Calculated properties

DFT (r2SCAN) predicts that a Si dangling bond (backed by two Si and one O) with added OH near the interface of HfO2 on Si(001) (0.6 Å into the Si from interface 2, the lower (001) face of Si against HfO2) (remark: one site in one model; the site was built around H, so may be tight; a lower structure may be missing; not checked against measurements) has a binding energy (positive if bound) relative to a free OH radical (charge 0 before and after) of 5.33 eV, a binding energy (positive if bound) relative to a free OH radical (Fermi level at the VBM of Si) of 5.33 eV, a binding energy (positive if bound) relative to a free OH radical (Fermi level at mid-gap of Si) of 5.33 eV and a binding energy (positive if bound) relative to a free OH radical (Fermi level at the CBM of Si) of 5.32 eV. HISS gives a Si dangling bond (backed by three O) with added OH near the interface of SiO2 on Si(001) (at a depth of 3.1 Å in amorphous SiO2 from interface 1) (remark: one site in one model; the site was built around H, so may be tight; a lower structure may be missing; not checked against measurements) a binding energy (positive if bound) relative to a free OH radical (charge 0 before and after) of 6.25 eV, a binding energy (positive if bound) relative to a free OH radical (Fermi level at the VBM of Si) of 5.82 eV, a binding energy (positive if bound) relative to a free OH radical (Fermi level at mid-gap of Si) of 6.25 eV and a binding energy (positive if bound) relative to a free OH radical (Fermi level at the CBM of Si) of 6.25 eV. DFT (r2SCAN) gives a Si dangling bond (backed by three Si, a model of the Pb1 centre) with added OH near the interface of Si4O5N2 on Si(001) (1.1 Å into the Si from interface 2) (remark: one site in one model; the site was built around H, so may be tight; a lower structure may be missing; not checked against measurements) a binding energy (positive if bound) relative to a free OH radical (charge 0 before and after) of 4.22 eV, a binding energy (positive if bound) relative to a free OH radical (Fermi level at the VBM of Si) of 4.22 eV, a binding energy (positive if bound) relative to a free OH radical (Fermi level at mid-gap of Si) of 4.22 eV and a binding energy (positive if bound) relative to a free OH radical (Fermi level at the CBM of Si) of 4.22 eV. HISS predicts that a Ga dangling bond (backed by three N) with added OH near the interface of SiO2 on the polar faces of GaN (depth 0.7 Å in the GaN, Ga-polar (0001) face against SiO2, interface 1) (remark: one site in one model; the site was built around H, so may be tight; a lower structure may be missing; the defect moves or rebonds away from this site; not checked against measurements) has a binding energy (positive if bound) relative to a free OH radical (charge +1 before and after) of 3.32 eV, a binding energy (positive if bound) relative to a free OH radical (Fermi level at the VBM of GaN) of 6.37 eV and a binding energy (positive if bound) relative to a free OH radical (Fermi level at mid-gap of GaN) of 4.34 eV.